Simulation summary

crystal	symmetry	system	theory	remark	result
cubic Mg₆NiO₈	No. 225	neutral interstitial lithium atom (Liᵢ), supercell size: 60 atoms	DFT-HSE06	-	calculated widest gap near the Fermi level 2.171 eV; calculated gap between filled and empty levels 2.171 eV; net spin moment of the cell 1 μB; largest spin moment on one atom 0.892 μB
tetragonal AgFeI₄	No. 82	neutral iron vacancy (VFe), supercell size: 30 atoms	DFT-HSE06	not the ground state	calculated widest gap near the Fermi level 0.740 eV; net spin moment of the cell 19 μB; largest spin moment on one atom 3.803 μB